Calculations on Au₂GeTe₄Zn (space group I-42m) with HSE yield a density of states within about 0.2 eV of the Fermi level of 0.025 states/eV per atom. With r²SCAN+rVV10, we obtain for PtRhScSn (space group I-4m2) a density of states within about 0.2 eV of the Fermi level of 0.319 states/eV per atom and a mean Fermi velocity of 3.459 10⁵ m/s. With PBEsol+SOC, we obtain for In₂TaTi₃ (space group P-3m1) a density of states within about 0.2 eV of the Fermi level of 0.770 states/eV per atom. Calculations on AuGeAs2 (space group C2/m) (+2% biaxial strain in the (100) plane) with GGA-PBEsol yield a density of states within about 0.2 eV of the Fermi level of 0.314 states/eV per atom, a mean Fermi velocity of 9.041 10⁵ m/s, an energy relative to the unstrained cell of 8.248 meV/atom and a mean in-plane stress, positive in tension of 3.271 GPa. Calculations on ScAgGa (space group P-6m2) with r²SCAN yield a density of states within about 0.2 eV of the Fermi level of 0.681 states/eV per atom and a mean Fermi velocity of 4.394 10⁵ m/s. Calculations on tetragonal GeMn₃ with GGA-PBEsol (remark: not the ground state) yield a density of states within about 0.2 eV of the Fermi level of 0.760 states/eV per atom, a mean Fermi velocity of 2.592 10⁵ m/s, a spin polarisation near the Fermi level of -8.76 % and a largest spin moment on one atom of 1.769 μB. When it is measured, the ordered moment is 1.9 μB (D0_22, for Mn, 298 K, composition Mn3.4Ge, site II). Calculations on PdTe (space group R-3m) with rVV10 yield a density of states within about 0.2 eV of the Fermi level of 0.555 states/eV per atom and a mean Fermi velocity of 7.140 10⁵ m/s. With LDA (VWN), we obtain for Ti₃Zr (space group Cmmm) a density of states within about 0.2 eV of the Fermi level of 1.787 states/eV per atom and a mean Fermi velocity of 3.236 10⁵ m/s. With HSEsol+SOC, we obtain for Cu₅Ta (space group P4/mmm) a density of states within about 0.2 eV of the Fermi level of 0.441 states/eV per atom. Calculations on NbSn₂Ta₂ (space group P4/mbm) with PBEsol+SOC yield a density of states within about 0.2 eV of the Fermi level of 0.631 states/eV per atom. Calculations on GaNaSTe (space group P-3m1) with LDA yield a density of states within about 0.2 eV of the Fermi level of 0.639 states/eV per atom. Calculations on CoO (space group P4₂/mmc) with OFR2 yield a density of states within about 0.2 eV of the Fermi level of 1.058 states/eV per atom, a mean Fermi velocity of 1.668 10⁵ m/s, a spin polarisation near the Fermi level of -65.93 % and a largest spin moment on one atom of 0.331 μB. When CoO (rock salt, Fm-3m) is measured, the ordered moment is 3.8 μB (for Co). With GGA-PBEsol, we obtain for B1 InP a density of states within about 0.2 eV of the Fermi level of 0.526 states/eV per atom and a mean Fermi velocity of 7.543 10⁵ m/s. Calculations on Co₅Pt (space group Cmmm) with LDA yield a density of states within about 0.2 eV of the Fermi level of 1.209 states/eV per atom, a spin polarisation near the Fermi level of -55.55 % and a largest spin moment on one atom of 1.643 μB. With GGA-PBEsol, we obtain for C38-type AlGeMn (+1% isotropic strain within the (110) plane) a density of states within about 0.2 eV of the Fermi level of 0.580 states/eV per atom, a spin polarisation near the Fermi level of -38.31 %, a largest spin moment on one atom of 1.857 μB, an energy relative to the unstrained cell of 2.659 meV/atom and a mean in-plane stress, positive in tension of 2.888 GPa. As measured, unstrained AlGeMn (Cu2Sb type, P4/nmm) has an ordered moment of 1.7 μB (for Mn, M(I) site). With r²SCAN, we obtain for Ni2In-type GaMnPt a density of states within about 0.2 eV of the Fermi level of 0.306 states/eV per atom, a spin polarisation near the Fermi level of -1.46 % and a largest spin moment on one atom of 4.117 μB.